Relaxed structures from a DFT study of N on O's site near the interface of amorphous HfO2 on amorphous InGaZn4O7

They can include metastable forms and reference structures, such as a clean host or a free molecule. Learned potentials proposed many of the starting structures, and made any amorphous part.

A periodic cell (Ga22Hf80In22NO313Zn88, net moment 1 μB), relaxed in HSE06:
526
Lattice="11 11 0 -11 11 0 0 0 26.5684" pbc="T T T"
O -6.554 8.568 0.097
O 4.387 8.605 0.098
O -0.056 7.115 0.55
O 2.944 6.47 0.635
O 2.943 17.478 0.614
O -0.05 18.114 0.556
In 1.53 2.508 0.818
In 1.478 13.526 0.84
O -4.188 8.968 0.903
O 6.757 8.964 0.92
O -1.274 9.497 0.893
O -1.293 20.5 0.911
Zn 0.133 21.814 1.026
Zn -3.656 7.091 1.096
Zn 0.162 10.796 1.051
Zn -3.659 18.106 1.12
O -4.841 5.543 1.309
Zn -8.132 8.397 1.334
O -4.833 16.552 1.333
O 1.301 4.464 1.425
Zn 2.863 8.371 1.415
O -9.131 9.997 1.396
Zn -5.09 12.787 1.411
Zn 5.888 12.788 1.423
O 1.869 9.971 1.468
O -5.836 10.966 1.493
O 5.155 10.973 1.509
O 1.304 15.487 1.457
In -2.995 10.517 1.57
In 7.967 10.505 1.575
Zn 4.402 17.033 1.931
O -0.117 1.598 2.002
Zn 4.416 6.041 1.964
O -0.126 12.594 2.016
Zn -7.676 11.067 2.147
Zn -0.835 7.92 2.183
Zn 3.316 11.074 2.163
Zn -0.825 18.924 2.196
O -3.171 12.43 2.295
O 7.821 12.434 2.273
Zn -5.446 9.165 2.464
Zn 5.523 9.153 2.507
O -8.358 12.872 2.456
O 2.627 12.881 2.469
O -5.568 14.194 2.628
O 5.393 14.23 2.589
Ga -1.691 2.358 2.745
O -2.112 4.117 2.686
Zn -4.091 4.369 2.7
O -2.101 15.125 2.688
Zn -4.081 15.367 2.708
O -2.574 7.231 2.78
O -6.771 7.842 2.806
Ga -1.69 13.366 2.762
O -2.566 18.244 2.793
O 4.212 7.815 2.867
Zn 1.472 5.167 3.174
Zn 1.478 16.185 3.209
O 3.453 5.418 3.592
O -3.956 9.957 3.568
O 7.043 9.955 3.577
O 3.459 16.461 3.612
Zn 0.987 1.849 3.701
O 0.115 6.496 3.657
Zn 0.991 12.859 3.72
In -7.257 14.218 3.73
In 3.738 14.224 3.739
O 0.117 17.506 3.673
O -0.747 9.162 3.927
O -0.723 20.168 3.935
O -7.025 10.578 3.996
O 3.973 10.588 4.018
In -1.962 5.695 4.121
In -1.96 16.701 4.13
O 1.724 3.532 4.409
Zn -2.798 8.658 4.406
Zn 8.211 8.667 4.425
Zn -5.23 11.228 4.394
Zn 5.772 11.208 4.419
O 1.736 14.546 4.433
O -1.04 1.876 4.487
O -1.033 12.881 4.497
Ga 3.681 18.128 4.505
O -3.917 4.879 4.624
Ga 3.603 7.04 4.602
O 2.179 8.355 4.586
O -3.911 15.877 4.629
O 2.203 19.35 4.616
Zn -0.862 10.943 4.716
Zn 10.135 10.942 4.728
Ga 0.399 7.94 4.776
Ga 0.412 18.942 4.794
O 5.013 13.082 5.047
O -9.718 11.318 5.096
O 1.272 11.307 5.095
O -6.006 13.076 5.053
Ga -8.26 10.046 5.181
Ga 2.728 10.03 5.176
Zn -4.647 14.365 5.493
Zn 6.362 14.369 5.503
O -2.727 7.189 5.666
O -5.942 7.416 5.67
O 5.036 7.391 5.697
O -2.731 18.192 5.673
Zn 1.041 4.684 5.886
O -0.963 4.956 5.855
Zn 1.022 15.665 5.932
O -0.975 15.948 5.863
Zn -1.439 3.055 6.087
Zn -4.486 6.151 6.08
O -2.102 10.441 6.112
O 8.894 10.429 6.119
Zn -1.442 14.052 6.098
Zn -4.487 17.151 6.075
O 2.377 6.084 6.224
O 5.995 10.837 6.403
O -4.988 10.867 6.381
O 2.294 17.047 6.388
O 0.082 7.93 6.581
O 0.053 18.935 6.586
Ga 1.186 1.354 6.652
Ga 1.19 12.331 6.66
O -3.238 13.43 6.742
O 7.766 13.42 6.742
Zn -5.65 9.001 6.76
Zn 5.313 8.953 6.83
Zn -6.336 12.313 6.786
Zn 4.675 12.311 6.779
O 0.46 2.998 6.915
O 3.27 9.495 6.895
O -7.663 9.572 6.884
Ga -3.32 11.524 6.946
O 0.453 13.969 6.932
O -5.643 15.515 6.892
O 5.361 15.531 6.903
Ga 7.669 11.505 6.954
In -1.543 6.564 7.316
Zn -0.832 9.566 7.34
In -1.55 17.563 7.323
O 2.859 12.118 7.407
O -8.157 12.163 7.428
Zn -0.833 20.571 7.374
Zn 3.711 5.327 7.466
Zn 2.012 7.674 7.544
Zn 3.691 16.285 7.497
Zn 1.907 18.576 7.633
O 0.121 0.294 7.718
O 0.135 11.266 7.727
O -3.364 5.531 7.999
O -3.372 16.537 7.994
O -4.673 8.347 8.362
O 6.282 8.338 8.422
In -4.425 14.684 8.431
In 6.586 14.666 8.433
Ga -8.333 10.461 8.472
Ga 2.672 10.453 8.497
O -5.765 13.046 8.515
O 5.253 13.026 8.512
Zn 0.64 3.901 8.709
O -0.327 5.583 8.734
O -1.64 8.398 8.724
Zn 0.648 14.888 8.724
O -0.307 16.583 8.721
O 3.5 6.884 8.774
O -3.312 11.27 8.753
O 7.695 11.256 8.76
O -1.618 19.401 8.764
O 1.464 20.085 8.839
O 2.598 4.164 8.921
O 1.48 9.076 8.88
O 2.613 15.138 8.924
O 3.493 17.895 8.889
Zn -7.69 13.37 9.214
Zn 3.333 13.353 9.22
Ga 0.257 0.932 9.447
Zn -6.375 8.361 9.478
Ga 0.261 11.921 9.453
In -4.254 6.463 9.619
O 4.199 10.247 9.633
O -6.806 10.26 9.608
Zn 5.755 11.526 9.622
Zn -5.263 11.553 9.613
In -4.259 17.503 9.604
Zn 4.571 8.313 9.67
O -0.296 2.603 9.816
In -3.328 9.356 9.8
In 7.708 9.353 9.838
O -8.948 11.768 9.843
O 2.061 11.79 9.831
O -0.307 13.588 9.814
O 5.368 15.899 10.039
O -5.639 15.944 10.06
In -0.122 8.933 10.232
In -0.064 19.96 10.301
In 3.309 5.554 10.428
O -0.883 10.875 10.378
O 10.125 10.905 10.404
Zn -2.75 12.362 10.435
Zn 8.283 12.358 10.442
O -3.649 14.131 10.403
O 7.392 14.13 10.408
Ga -0.725 5.924 10.467
In 3.32 16.504 10.463
Ga -0.71 16.941 10.452
O -2.566 6.114 10.89
O -4.939 7.988 10.861
O 6.228 8.052 10.93
O -2.555 17.129 10.855
O 0.546 18.136 11.042
O 0.474 7.163 11.081
O -4.11 10.997 11.092
O 6.936 11.016 11.112
O -6.95 13.127 11.055
O 4.09 13.106 11.051
Zn -5.447 14.378 11.368
Zn 5.592 14.352 11.367
O -2.088 8.88 11.472
In -7.666 10.996 11.54
O -2.004 19.888 11.508
Zn -2.553 4.267 11.647
O 3.737 7.325 11.592
In 3.35 11.021 11.551
Zn -2.568 15.282 11.602
O -0.535 4.567 11.718
O -0.57 15.568 11.694
Zn -0.234 2.629 11.774
Zn -0.233 13.638 11.772
O -9.399 9.815 11.937
O 1.6 9.917 11.978
Zn 2.022 8.052 12.101
O 2.31 15.614 12.08
O 3.72 17.905 12.095
O 2.413 4.722 12.151
Zn -1.553 10.622 12.233
Zn 2.059 18.959 12.158
Zn 9.448 10.634 12.277
O -1.919 12.6 12.283
O 9.098 12.613 12.325
Zn -8.26 13.711 12.405
Zn 2.759 13.692 12.414
Zn -2.68 7.396 12.546
Zn -2.727 18.404 12.506
Ga -5.825 7.952 12.58
Ga 5.17 8.028 12.585
O -6.285 9.736 12.578
O 4.763 9.832 12.631
Zn -4.63 10.787 12.943
O 1.031 1.851 12.974
Zn 6.435 10.829 12.971
O 1.024 12.879 12.986
Zn 0.583 5.488 13.078
Zn 0.575 16.446 13.052
O -5.864 15.002 13.201
O 5.165 15.029 13.17
O -4.436 7.043 13.423
O 6.521 7.033 13.408
O -7.255 11.932 13.46
O 3.713 12.005 13.471
O -2.828 15.097 13.523
O -2.794 4.12 13.572
Zn 3.501 16.14 13.616
O 1.465 7.163 13.722
Zn -9.936 10.857 13.7
Zn 1.051 10.902 13.707
Zn 3.475 4.976 13.812
O -4.461 12.613 13.799
O 6.571 12.65 13.817
Ga -2.737 13.271 13.848
O 1.384 18.123 13.763
O -1.415 6.676 13.874
O -0.792 9.979 13.874
Ga 8.302 13.292 13.899
Zn -4.51 16.099 13.944
O -1.476 17.667 13.851
O -0.784 20.981 13.929
Zn -4.491 5.103 13.977
Zn -0.219 8.138 14.309
O -3.832 9.604 14.297
O 7.206 9.599 14.3
Zn -0.274 19.102 14.332
O 2.922 3.143 14.425
O 2.969 14.25 14.417
O -0.054 4.292 14.638
O 4.508 8.165 14.633
Zn -6.914 10.257 14.607
Zn 4.078 10.308 14.595
O -0.066 15.271 14.612
O -6.466 8.208 14.721
Hf -6.194 13.213 14.703
Hf 4.82 13.275 14.68
O -8.801 9.725 14.885
O 2.207 9.761 14.917
Hf 1.084 2.662 15.007
Hf 1.154 13.72 14.988
O -1.711 12.517 15.17
O 9.362 12.577 15.221
Hf -1.708 5.278 15.346
Hf -1.742 16.244 15.288
Hf 2.591 7.732 15.4
Hf -2.247 10.333 15.379
Hf 8.776 10.296 15.438
O 3.113 16.776 15.442
Hf 2.579 18.723 15.397
O 3.051 5.757 15.521
Hf -4.48 7.861 15.531
Hf 6.536 7.851 15.508
O -3.723 5.915 15.616
O -10.029 11.822 15.607
O 0.973 11.887 15.609
O -3.748 16.888 15.585
O -6.222 11.677 16.036
O 4.78 11.716 16.009
O 5.116 14.799 16.045
O 0.652 7.929 16.122
O -2.517 8.355 16.115
O -5.954 14.766 16.059
O 0.648 18.952 16.144
O -2.517 19.333 16.126
O -2.797 3.789 16.246
O -2.835 14.747 16.193
O -0.725 9.997 16.609
O -3.447 11.447 16.58
O 7.561 11.478 16.554
O -0.749 20.972 16.737
O 1.803 3.284 16.816
O 1.84 14.33 16.819
Hf -9.685 10.239 16.88
Hf 1.325 10.287 16.863
O -5.618 6.569 17.018
O 5.406 6.592 16.998
O -5.113 9.098 17.035
O 5.858 9.125 16.961
O -1.216 16.993 17.05
O -1.174 6.033 17.133
Hf 3.385 15.656 17.124
Hf 3.352 4.615 17.194
O -8.077 8.762 17.159
O 2.917 8.75 17.178
Hf -2.264 13.08 17.207
Hf 8.743 13.095 17.238
Hf -4.405 4.73 17.374
Hf -4.402 15.72 17.353
Hf -0.883 8.043 17.452
Hf -0.846 18.952 17.515
Hf -5.146 11.067 17.688
Hf 5.847 11.083 17.651
O -0.757 14.492 18.027
O -0.751 3.514 18.074
O -9.085 11.668 18.104
O 1.951 11.703 18.082
Hf -6.526 7.935 18.178
Hf 4.499 7.93 18.17
O -0.859 1.037 18.328
O -0.86 12.018 18.297
O -3.749 13.855 18.317
O 7.235 13.869 18.328
O 2.963 17.237 18.334
O 3.006 6.237 18.389
Hf 0.897 2.285 18.529
Hf 0.899 13.297 18.508
O -6.097 15.287 18.507
O 4.875 15.27 18.5
O 0.373 9.362 18.621
O -3.309 16.809 18.713
O 0.472 20.246 18.672
O -3.315 5.838 18.752
O -2.222 8.657 18.922
O -2.211 19.647 18.935
O -6.301 9.895 18.98
O 4.743 9.883 18.952
O -3.528 11.264 19.045
O 7.468 11.283 19.016
O 2.334 3.81 19.183
Hf -1.433 5.116 19.189
O -5.891 12.497 19.22
O 5.078 12.492 19.201
O 2.291 14.802 19.221
Hf -1.433 16.089 19.154
O 0.159 17.642 19.171
O 0.298 6.824 19.334
Hf -1.657 10.607 19.576
Hf 9.314 10.604 19.584
O -5.386 7.415 19.825
O 5.628 7.426 19.84
Hf 1.838 5.663 20.114
Hf -6.789 14.249 20.096
Hf 4.158 14.228 20.078
Hf 1.794 16.674 20.065
Hf -3.346 7.658 20.26
Hf 7.664 7.674 20.292
Hf -3.786 12.99 20.318
Hf 7.178 12.994 20.308
O -2.367 3.645 20.377
Hf 1.063 8.758 20.374
O -2.345 14.603 20.373
O 0.609 2.025 20.533
Hf 4.355 10.966 20.548
O 0.619 12.972 20.507
Hf 1.125 19.899 20.479
O 2.398 10.287 20.589
Hf -6.623 11.003 20.579
O 2.699 18.569 20.645
O -0.073 4.668 20.744
O 2.708 7.534 20.727
O -8.589 10.402 20.671
O -0.077 15.644 20.749
O 8.949 12.135 20.848
O -2.02 6.397 20.93
O -2.024 12.107 20.861
O -2.053 17.363 20.935
O -0.135 10.313 21.043
O -0.167 21.387 21.045
O -5.084 14.428 21.111
O 5.868 14.411 21.101
O -7.642 12.721 21.17
O 3.321 12.654 21.169
O 3.531 15.978 21.187
O 3.525 4.919 21.25
O -2.664 9.501 21.287
O 8.335 9.519 21.284
O 6.147 11.524 21.427
O -4.837 11.529 21.459
Hf -1.028 2.745 21.568
Hf -0.986 13.727 21.568
Hf -6.317 7.366 21.661
Hf 4.698 7.384 21.691
Hf 1.575 11.708 21.841
O -6.26 9.425 21.862
O 4.732 9.441 21.878
Hf -9.394 11.843 21.91
O -0.061 18.944 22.027
O -4.284 7.939 22.132
O -0.035 7.945 22.056
O 6.721 7.98 22.158
O 1.376 16.907 22.31
O 1.385 5.861 22.352
Hf -0.8 5.898 22.473
Hf -0.808 16.87 22.453
O -5.283 5.872 22.642
O 5.758 5.893 22.643
Hf -4.367 9.992 22.667
Hf 6.624 10.03 22.688
O -3.159 13.531 22.678
O 7.837 13.543 22.667
O 1.681 3.047 22.917
Hf -1.095 9.849 22.858
O -0.168 12.127 22.946
O 1.698 14.201 22.931
Hf -1.071 20.863 22.876
O -0.156 1.131 23.015
O -9.556 9.698 22.992
O 1.565 9.708 23.02
Hf -4.468 15.073 22.981
Hf 6.5 15.056 22.963
Hf 2.906 15.635 23.12
O -0.718 3.935 23.208
Hf 2.856 4.538 23.159
O -0.716 14.925 23.205
O 3.551 18.31 23.344
O -2.739 5.477 23.427
O 3.594 7.34 23.386
Hf 1.562 7.675 23.44
O 8.296 10.893 23.55
O -2.729 16.48 23.456
Hf 1.513 18.667 23.452
O -2.716 10.862 23.556
O -6.397 14.496 23.629
O 4.585 14.466 23.615
O -8.402 11.817 23.748
O -2.151 8.244 23.77
O 2.361 11.963 23.781
O -2.147 19.265 23.787
Hf -3.893 7.066 24.087
Hf -3.883 18.087 24.097
O 5.72 11.613 24.231
O -5.287 11.606 24.276
Hf 0.411 2.506 24.542
O -0.036 6.728 24.476
O -4.909 8.889 24.456
O 6.094 8.914 24.487
Hf 0.518 13.451 24.492
O -0.05 17.721 24.485
Hf -3.241 12.495 24.629
Hf 7.712 12.493 24.639
O 2.447 5.669 24.82
O -0.256 9.695 24.771
Hf 4.044 12.867 24.849
O 2.433 16.683 24.819
O -0.273 20.708 24.816
Zn -1.936 4.18 24.9
Hf -6.909 12.895 24.891
Zn -1.874 15.129 24.896
Hf -9.205 10.427 24.992
Hf 1.823 10.412 25.006
O -3.838 14.558 24.972
O 7.129 14.571 24.953
O -1.465 13.091 25.11
O -1.528 2.135 25.158
O -5.408 6.111 25.236
O 5.607 6.129 25.255
O 2.114 8.388 25.275
O 2.136 19.415 25.256
Hf -7.099 7.152 25.432
O 2.341 2.942 25.494
Hf 3.903 7.142 25.459
Hf -1.149 8.094 25.64
O 2.379 13.913 25.568
O -0.085 4.164 25.733
O 3.658 11.01 25.746
O -0.023 15.101 25.737
Hf -1.159 19.096 25.66
O -2.809 6.985 25.897
N -7.344 11.02 25.858
O -2.82 18.009 25.919
O 0.789 0.931 26.018
Hf -5.388 10.162 26.037
O 0.822 11.886 26.049
Hf 5.554 10.175 26.054
O -3.7 11.404 26.319
O 7.274 11.372 26.305
Zn -5.083 15.425 26.27
Zn 5.875 15.394 26.26
Hf 1.081 5.657 26.379
O 5.076 13.598 26.38
O -5.935 13.671 26.429
Hf 1.08 16.642 26.385
